Calculated properties

HISS run on Fe2Co3Ge [P-3m1], (10-10) surface, 13.8 Å film finished: average DOS within approximately ±0.2 eV of the Fermi level = 0.152 states/eV per atom, spin polarisation in the vicinity of the Fermi level = 38.60 %, largest local spin magnetic moment μ_spin = 3.354 Bohr magnetons
optPBE-vdW run on Hf5C4N [I4/m], (001) surface, 9.2 Å film finished: average DOS within approximately ±0.2 eV of the Fermi level = 0.156 states/eV per atom
r2SCAN+rVV10 run on Rh4CoNi5 [C2/m], (100) surface, 19.1 Å film finished: average DOS within approximately ±0.2 eV of the Fermi level = 0.896 states/eV per atom, spin polarisation in the vicinity of the Fermi level = -56.00 %, largest local spin magnetic moment μ_spin = 2.217 Bohr magnetons
HISS run on (110) cubic Ta-Fe compound TaFe surface [Pm-3m], slab thickness = 6.4 Å finished: average DOS within approximately ±0.2 eV of the Fermi level = 0.436 states/eV per atom, spin polarisation in the vicinity of the Fermi level = 2.28 %, largest local spin magnetic moment μ_spin = 2.583 Bohr magnetons